DFT results

With r²SCAN, we obtain for gallium(III) oxide [R-3c] (corundum phase, under uniaxial tensile stress in the [2-1-10] direction) (remark: past the first instability in r2SCAN) a min. Ga-O distance at max. stress (neighbors defined at zero strain) of 1.88 Å and a largest separation of initially neighbouring gallium and oxygen atoms at the highest stress reached of 2.38 Å.